Calculated properties

crystal  symmetry  case  method  remark  result
magnesium oxide MgO  -  scandium substituting for magnesium adjacent to titanium substituting for magnesium, charge +1, spin 1, about C2v symmetry, nucleus: O with 5 Mg at 2.08 to 2.12 Å and 1 Ti at 2.16 Å, 2.16 Å from the atom with the most spin, mean of 2 alike  r²SCAN on HSE06 geometries  -  net spin within the atom's Voronoi cell 0.036 electrons
rutile GeO2 (P42/mnm) doped with F on 1.04% of the O sites (7.5×10²⁰ cm⁻³)  -  periodic dopants in charge state q = 0, undoped lattice parameters from r2SCAN, w/o SOC  r²SCAN  not checked against measurements  dopant scattering strength for electrons 1.07 eV from the band edge at scattering vector 0.62 Å⁻¹, as rms matrix element times cell volume 65 eV Å³
Ta(CH3OH)(CH3O)4(NH)* dissociation into Ta(CH3O)4(NH)* + CH3OH* on the nitrogen-terminated (10-11) surface of ε-TaN  -  -  rev-vdW-DF2  this method missed its lab check; an earlier saddle may be higher; no saddle was found on the path  Ea along the proposed path (from the adsorbed reactant) 0.05 eV
oxygen vacancy with incorporated selenium near the interface between amorphous SiO2 and the amorphous InGaZnO4 beneath it  -  0.8 angstroms inside the InGaZnO4 (amorphous) from interface 1  HSE06  one site in one model; not checked against measurements  Eb(Se) at constant q = +1 (vs. free Se atom, Eb > 0 means bound) 2.86 eV; Eb(Se) at constant q = 0 (vs. free Se atom, Eb > 0 means bound) 3.76 eV
gaseous Ta(NtBu)H3  -  name: (tert-butylimido)trihydridotantalum  G0W0@ωB97X-D3(BJ)//ωB97X-D3(BJ)  not checked against measurements  electron binding energy of occupied level 1, numbered downward from the highest with degenerate levels taken together 9.9 eV; electron binding energy of occupied level 2, numbered downward from the highest with degenerate levels taken together 11.0 eV; electron binding energy of occupied level 3, numbered downward from the highest with degenerate levels taken together 12.2 eV; electron binding energy of occupied level 4, numbered downward from the highest with degenerate levels taken together 12.4 eV; electron binding energy of occupied level 5, numbered downward from the highest with degenerate levels taken together 12.7 eV; electron binding energy of occupied level 6, numbered downward from the highest with degenerate levels taken together 13.2 eV
bare RuAl(110) surface  -  ordered monolayer of the phosphonic acid C6H2F5O3P (R-PO(OH)2 → RPO3H* + ½ H2, R = pentafluorophenyl), coverage 3.99 molecules nm⁻², 2 per surface cell  optB88-vdW on rev-vdW-DF2 geometries  not checked against measurements; r2SCAN+rVV10's magnetism here may be an artefact  energy of reaction per attached molecule starting from the unfunctionalised substrate and the gas (negative if downhill) -2.67 eV
amorphous Ru30Al45C25 (a-Ru30Al45C25)  -  amorphized by a melt-quench cycle  r²SCAN on PBEsol geometries  some light atoms bonded to each other; not fully relaxed; a learned potential made the glass  approximate fractional Ru character of the projected DOS at εF 83 %; approximate fractional Al character of the projected DOS at εF 8 %; approximate fractional C character of the projected DOS at εF 10 %
GaN  P63mc  recoiling N atom, wurtzite structure, bonded to 4 Ga, 192-atom cell at 0 K, kicked about 3° off [000-1], 3° from pointing at a bonded neighbour, on a line that passes 0.1 Å from the Ga atom 1.9 Å ahead, one trajectory after a recoil of 74 eV  r²SCAN molecular dynamics  the pseudopotentials are a few % off in the closest collision  recoil atom kinetic energy after 26.28 fs 14.88 eV; recoil atom kinetic energy after 38.68 fs 8.82 eV; recoil atom kinetic energy after 57.78 fs 6.10 eV; recoil atom kinetic energy after 87.9 fs 0.25 eV; recoil atom kinetic energy after 131.81 fs 0.30 eV; recoil atom kinetic energy after 194.32 fs 0.70 eV
Ge-substituted AlSb (F-43m, 1.56% Ge occupancy on the Sb site, 2.7×10²⁰ cm⁻³)  -  periodic impurity array (q = 0), undoped r2SCAN+rVV10 latt. params., w/o SOC  r²SCAN  not checked against measurements  Fermi-surface band velocity as a fraction of the undoped band's, corrected for folding by the dopant superlattice 0.98; fraction of spectral weight remaining in the unfolded band at the Fermi surface (FS) 97 %; Ge character of the band at the Fermi surface 2.5 %; projection of the pristine host band onto the atom the dopant replaces, at the Fermi surface 1.4 %
C  Fd-3m  interstitial lithium, charge state -1  HSE06 (partly with r²SCAN force constants) + T-matrix  not checked against measurements; from a small supercell, whose images affect the defect strongly  first (lowest) phonon-scattering resonance frequency, from phase shifts, whether sharp or broad 16 THz
α-cristobalite SiO2(101) with 4.9 NH2 per 100 Å²  -  etch step (*O)3Si(OH) + H2O(g) + H2O(g) → (*O)2Si(OH)2 + *OH + H2O(g) (H2O breaking the Si-O back bond, with a second H2O as the proton's relay), 1.63 nm² surface cell  HSE06-D3(BJ)//r²SCAN+rVV10 with a CCSD(T) cluster correction  not checked against measurements; the surface is metastable, as it has a lower form  coadsorption energy E_coads of both reactant molecules (negative = bound) -1.09 eV; E(separated products) − E(separated reactants) 0.61 eV; energy change on forming the adsorbed products from the separated reactants 0.27 eV
a-InGaO (In:Ga = 2:1)  -  O atom (bonded to 3 In and 1 Ga at 1.86 to 2.37 Å), quenched sample no. 8, free of defects  r²SCAN with semicore states  such values missed their lab check; a learned potential made the glass  nuclear quadrupole coupling constant C_Q of ¹⁷O -2.62 MHz
bixbyite In2O3  Ia-3  gallium substituting for indium adjacent to titanium substituting for indium, charge +1, on the In site with 6 O at 2.13 to 2.23 Å, atom: O with 1 Ti at 1.86 Å and 2 In at 2.21 to 2.26 Å, 1.9 Å from the defect  r²SCAN  -  O Bader charge q (ground state) -1.22 e; defect-induced change in the Bader charge on oxygen 0.07 e
bimolecular gas-phase exchange PtF6 + In(CH3)3 → Pt(CH3)F5 + In(CH3)2F  -  -  ωB97X-D3(BJ)  -  Pt–F bond distance (reacting bond, first reactant) 1.82 Å; Pt–F Mayer bond order in the first reactant (reacting bond) 0.93; Hirshfeld atomic charge on platinum in reactant 1 1.05 e; reacting In-C bond distance in reactant 2 2.15 Å; MBO(In–C) for the reacting bond in the second reactant 1.03; Hirshfeld atomic charge q(In) in the second reactant 0.60 e
Si  -  substitutional indium dopant adjacent to a substitutional selenium dopant, most favourable atomic arrangement for each defect charge  DD-r²SCAN  -  P_min (q = +1, EF at VBM), lowest principal value of the elastic dipole tensor Pij (P > 0 for expansion) 8.9 eV; intermediate principal component of the defect elastic dipole in charge state +1, Fermi energy at the valence-band maximum, positive for a defect that expands the host 10.4 eV; P1 in the +1 charge state for EF = Ev (elastic dipole principal values ordered P1 ≥ P2 ≥ P3, positive for dilatation of the crystal) 10.4 eV
a-InGaO (In:Ga = 1:5)  -  Ga atom (bonded to 4 O; 3.68 Å from the defect) at an O vacancy (charge 0; the missing O was bonded to 3 Ga; nearest metals Ga at 1.5 Å, Ga at 1.5 Å, Ga at 3.4 Å, Ga at 3.7 Å and Ga at 3.7 Å)  r²SCAN  not checked against measurements; a learned potential made the glass; includes a lasting rearrangement of the glass; with the core hole its sign may differ  initial-state contribution to the Ga 1s binding energy shift from the average over Ga atoms in the defect-free film 0.20 eV; Ga 1s binding energy shift without final-state effects, relative to the same atom in the absence of the defect -0.05 eV
m-ZrO2  -  chlorine substituting for oxygen adjacent to an oxygen monovacancy, charge +2, spin 1/2, on the O site with 3 Zr at a mean 2.09 Å and the O site with 3 Zr at a mean 2.09 Å, about C1 symmetry, nucleus: Cl with 4 Zr at 2.43 to 3.01 Å and 4 O at 2.70 to 2.77 Å, part of the defect, 3.88 Å from the atom with the most spin  PBEsol on HSE06 geometries  the isotropic part lacks core polarization; in a test radical the isotropic part was over 25% off the all-electron value  a_iso(³⁵Cl) 32.6 MHz; axial part b of the chlorine-35 hyperfine interaction (where A∥ = a + 2b) 3.60 MHz
reaction Ru(chd)(CO)3* + O* → Ru(cyclo[CH2CHCHCHCHCH])(CO)3* + OH* on Ru(10-15)  -  chd: 1,3-cyclohexadiene  optB88-vdW//rev-vdW-DF2  this method puts whole depositions too far uphill; an adsorbate's ring lies on the surface, and has nearly left its metal  reaction energy for separately adsorbed reactants and products -0.32 eV
O-precovered Mo(110) (10.7 O per nm²) with adsorbed CH3CH2O  -  surface cell area 1.12 nm²  rev-vdW-DF2  the layer has a lower arrangement that the search missed  shortest adsorbate-to-substrate O–Mo bond distance 2.11 Å; r(C–H) within the adsorbate 1.10 Å; d_C–C of the adsorbed species 1.51 Å; r(C–O) within the adsorbate 1.48 Å
Ti  P6_3/mmc  Ni solute  r²SCAN  this method missed its lab check on differences between solutes; this route is in doubt  activation energy for vacancy-mediated diffusion at equilibrium, referenced to the most stable site 3.08 eV
amorphous In-Ga-Zn oxide (In:Ga:Zn = 2:1:3)  -  In atom (bonded to 5 O; to 6 O without the defect; 2.63 Å from the defect) at an O vacancy holding one H (charge +1; as H on metal; the missing O was bonded to 3 In; nearest metals In at 2.1 Å, In at 2.2 Å, In at 2.6 Å, Ga at 2.7 Å and Ga at 3.2 Å)  LAK on r²SCAN geometries  such values missed their lab check, which had only other elements; a learned potential made the glass  nuclear quadrupole interaction constant C_Q(¹¹⁵In) 265 MHz
a-In–Ga–Zn–O with cation ratio In:Ga:Zn = 1:4:1  -  In atom (neighbours O at 2.05, 2.08, 2.13, 2.22, 2.33 and 2.40 Å; nearest metal Ga at 3.06 Å), quenched sample no. 5, free of defects  r²SCAN  not checked against measurements; a learned potential made the glass  initial-state contribution to the In 1s binding energy shift from the average over In atoms in the defect-free film 0.13 eV
4H-SiC  -  magnesium substituting for silicon adjacent to nitrogen substituting for carbon, 4H polytype, charge +1, spin 1, on the hexagonal site of C and the quasi-cubic site of Si, about Cs symmetry, nucleus: Si with 4 C at 1.87 to 1.90 Å, 1.87 Å from the atom with the most spin, mean of 2 alike  DD-PBE0 on HSE06 geometries  the isotropic part lacks core polarization  isotropic HFCC of ²⁹Si 10.4 MHz; A_dip(²⁹Si) (A∥ = A_iso + 2A_dip) -0.73 MHz
reaction hfac* → CHC(CF3)O* + CF3CO* on Rh(100)  -  hfac: hexafluoroacetylacetonate  rev-vdW-DF2  this method missed its lab check  activation energy from the adsorbed reactant 0.60 eV
reaction Al(acac)(CH3)* → Al(acac)* + CH3* on Al/Cu-terminated θ-CuAl2(101)  -  acac: acetylacetonate  r²SCAN+rVV10//rev-vdW-DF2  this method puts whole depositions too far uphill  reaction energy for separately adsorbed reactants and products 0.62 eV
wurtzite AlN doped with Hf (6.25% of cation sites), charge-compensated by cation vacancies (2.08% of cation sites)  -  (0001) film, εxx = εyy = -2%, single SQS cell (Al44Hf3N48), lowest unconstrained switching pathway found, 48 f.u. switched  HSE06 on r²SCAN+rVV10 geometries  -  computed electronic band gap (at the transition state) 3.7 eV
α-Al2O3  R-3c  interstitial nickel, charge +1, spin 1/2, about Ci symmetry, nucleus: Al with 6 O at 1.84 to 1.97 Å, 3.67 Å from the atom with the most spin, mean of 2 alike  r²SCAN on HSE06 geometries  the isotropic part lacks core polarization  a_iso(²⁷Al) 3.68 MHz; ²⁷Al anisotropic hyperfine constant b (A∥ = a + 2b) 0.63 MHz
fcc-Ir bicrystal with interstitial O at the asymmetric Σ27 (1 -4 1)/(-11 -4 5) interface, 35.4° misorientation  -  stability rank 88 (of 123 sites, from the most stable down) by ML interatomic potential, 1.06 solute atoms per nm² of area  r²SCAN  not checked against measurements  segregation energy relative to the most stable bulk Ir site (negative = bound) -0.22 eV
solid Mg(thf)(C5H5)2  -  C2/c molecular crystal with 2 formula units in the primitive unit cell  r²SCAN+rVV10//rev-vdW-DF2  the same calculation in rev-vdW-DF2 missed its lab check on differences between like compounds  static-lattice sublimation energy 141.7 kJ/mol; latent heat of sublimation at 298 K 134.7 kJ/mol
Mn on the Si site at the coincidence interface between tetragonal MoSi2(110) and Ti-terminated TiN(111)  -  0.71 nm² of interface per solute atom, surface cell ratio 4:9, relative rotation 0.1°, residual TiN strain 0.9% / 0.6%  r²SCAN  not checked against measurements; an idealized interface, with no sites tried inside the TiN; the conductor would break within itself first  ΔE_seg (substitutional site in bulk MoSi2 → TiN fracture surface, < 0 if bound) 0.25 eV
diamond-cubic Ge  Fd-3m  interstitial F next to interstitial F, at the measured lattice, charge 0, C2h symmetry, local vibrational mode: the 3rd highest of 4, shared by the defect's F and F  RPBE  the cell may be too small  harmonic mode frequency ω (64-site supercell, Brillouin zone sampled at one point) 333 cm-1
Ga vacancy with added 2 H near the interface of amorphous Al2O3 on amorphous InGaZnO4  -  2.2 angstroms inside the InGaZnO4 (amorphous) from interface 1  HSE06  one site in one model; includes a wider rearrangement of the stack; the passivant doesn't stay bonded at the defect; an unsure charge correction; not checked against measurements  dissociation energy into 2 separate interstitial H atoms 4.7 Å into amorphous InGaZnO4 (positive if bound), Fermi level at the valence band maximum of amorphous InGaZnO4 -0.37 eV